DFT results

## Ra<sub>2</sub>SiO<sub>4</sub> (space group Pnma)
r2SCAN meta-GGA results
shear modulus: 37 GPa
Young's modulus: 95 GPa

## 2H-CuFeO2 (space group P63/mmc)
r2SCAN+U results
shear modulus: 53 GPa
Young's modulus: 142 GPa